{"formula": "Hg₃PI₃", "sg": "Pm", "xc": "r2SCAN+rVV10 shifted to the HSE06 gap", "static refractive index n(0)": 2.67, "high-frequency dielectric constant": 7.11, "RI at 589 nm": 3.05, "static electronic birefringence": 0.103, "birefringence (λ = 589 nm)": 0.159, "photon energy at which the direct absorption coefficient reaches 1 μm⁻¹ [eV]": 1.65}
{"formula": "C₁₄H₁₉NO₂", "sg": "P2₁", "xc": "r2SCAN+rVV10 shifted to the HSE06 gap", "static refractive index n(0)": 1.69, "high-frequency dielectric constant": 2.85, "RI at 589 nm": 1.72, "static electronic birefringence": 0.228, "birefringence (λ = 589 nm)": 0.260, "Abbe number": 26}